Calculated properties

## Nb2Co (I4/mcm)
r2SCAN+rVV10 results
electronic DOS in a window of about ±0.2 eV centered on the Fermi energy: 0.850 states/eV per atom

## InGa₃NSb₃ (Cm)
PBEsol results
electronic DOS in a window of about ±0.2 eV centered on the Fermi energy: 0.354 states/eV per atom

## V3WSi2 (Fmm2), on the lattice of Ta3WSi2
r2SCAN+SOC results
electronic DOS in a window of about ±0.2 eV centered on the Fermi energy: 1.009 states/eV per atom

## HfTiGe₂Si₂ (C2)
r2SCAN results
electronic DOS in a window of about ±0.2 eV centered on the Fermi energy: 0.323 states/eV per atom
intraband plasma frequency ωp (isotropic average): 5.452 eV
⟨ρλ⟩ (orientational average): 12.76 10⁻¹⁶ Ω m²